First-principles data

When the reaction Ge2H6(g) → GeH3* + GeH3* (dissociative adsorption; the two halves go to facing atoms of two dimer rows) at whichever two nearby dimer atoms give the lowest path (bare Si and bare Si) on clean Ge(001)-(2×1) with a top layer of Si (2.56 nm² slab cell) is calculated with transition-state theory on r2SCAN+rVV10 (remark: this method missed its lab check on barriers; a state with two lone dangling bonds may have a lower, spin-polarized form), the log10(rate/s⁻¹) per free site from the gas at 1 Torr, 300 °C is 1.9, the log10(rate/s⁻¹) per free site from the gas at 1 Torr, 400 °C is 1.9, the log10(rate/s⁻¹) per free site from the gas at 1 Torr, 500 °C is 1.9, the log10 of the surface reaction rate constant in s⁻¹, starting from the adsorbed state, at 300 °C is 7.4, the log10 of the surface reaction rate constant in s⁻¹, starting from the adsorbed state, at 400 °C is 8.2 and the log10 of the surface reaction rate constant in s⁻¹, starting from the adsorbed state, at 500 °C is 8.7.

When the etch step (*Si)2(*SiCl)SiCl + H2O(g) → (*Si)2(*SiCl)Si(OH) + HCl(g) (H2O replacing Cl) on Cl-terminated Si(100)-(2×1) (one Cl per dimer atom) (periodic slab with a lateral area of 1.18 nm²) is calculated with transition-state theory on r2SCAN+rVV10 (remark: this method missed its lab check on barriers), the log10(r/s⁻¹) for barrier crossing per vacant site from the gas at 1 Torr and 25 °C is -6.3, the log10(r/s⁻¹) for barrier crossing per vacant site from the gas at 1 Torr and 250 °C is -2.9, the log10(r/s⁻¹) for barrier crossing per vacant site from the gas at 1 Torr and 600 °C is -0.9, the log10 k (k in s⁻¹, reaction from the adsorbed state, 25 °C) is -1.8, the log10 k (k in s⁻¹, reaction from the adsorbed state, 250 °C) is 4.0 and the log10 k (k in s⁻¹, reaction from the adsorbed state, 600 °C) is 7.1.

When the etch step (*O)2SiCl2 + HF(g) → (*O)SiCl2F + *OH (HF breaking the Si-O back bond; once the site has reacted with 1 HCl) on a-SiO2 (4.1 OH/nm²) (Si site with initial bond lengths Si-O 1.60, 1.61 Å and Si-Cl 2.02, 2.04 Å, breaking the 1.61 Å bond, 1.45 nm² cell) is calculated with transition-state theory on HSE06-D3(BJ)//r2SCAN+rVV10 with a CCSD(T) cluster correction (remark: r2SCAN+rVV10 missed its lab check on barriers; one patch of a glass that a learned potential made; one site of one small amorphous model; the surface is metastable, as it has a lower form), the log10(r/s⁻¹) for barrier crossing per vacant site from the gas at 1 Torr and 25 °C is -14.9, the log10(r/s⁻¹) for barrier crossing per vacant site from the gas at 1 Torr and 250 °C is -7.5, the log10(r/s⁻¹) for barrier crossing per vacant site from the gas at 1 Torr and 600 °C is -3.6, the log10 k (k in s⁻¹, reaction from the adsorbed state, 25 °C) is -14.6, the log10 k (k in s⁻¹, reaction from the adsorbed state, 250 °C) is -3.2 and the log10 k (k in s⁻¹, reaction from the adsorbed state, 600 °C) is 2.9.